compound & symmetry & case & functional & remark & result \\
\hline
PtAgO$_{2}$ & C2/m & (110)-oriented surface, 8.8 Å thin film & HISS & - & computed band gap 0.87 eV \\
CoPt$_{4}$Ni & P4/mmm & (110)-oriented surface, 5.7 Å thin film & DFT (r2SCAN) & - & net magnetization 0.81 μ_B/atom \\
TiNb$_{2}$V & F-43m & (110)-oriented surface, 4.5 Å thin film & DFT (r2SCAN) & - & WF 4.33 eV \\
LaRhPdP$_{2}$ & P4/nmm & - & PET-OMAD-S (machine-learned potential) & - & average volume per atom 17.0 Å³/atom \\
BaPtN & P4$_{2}$/mmc & neutral O in an interstitial position, 24-site supercell, all Δμ = 0 relative to the elemental phases & MACE-MPA-0 (machine-learned potential) & - & E$_{form}$ -1.86 eV \\
Ni3AuC & Pm-3m & Cu substituting for Au, 1 in 8 & hybrid DFT (HSE06) & doubtful: the cell isn't fully relaxed & DOS near E$_{F}$ (about ±0.4 eV) 0.256 states/eV per atom; near-E$_{F}$ spin polarization -9.62 %; net spin magnetisation per cell 16.63 μB; maximum local spin moment 0.718 μB \\
TiV2NbO8 & Cmm2 & W substituting for Nb, 1 in 4 & DFT (r2SCAN) & - & a 6.486 Å; b-axis length 6.552 Å; lattice constant c 5.936 Å; average nearest-neighbor distance at the 6-coordinate dopant site 1.923 Å; volumetric strain based on volume per atom 0.124 % \\
potassium hexahydridosilicate & P-3m1 & neutral H vacancy, 54-atom host supercell & DFT (PBEsol) & doubtful: the moment doesn't fit the electron count, so bands are partly filled on this k-mesh & net spin magnetisation per cell 0.889 μB; maximum local spin moment 0.041 μB \\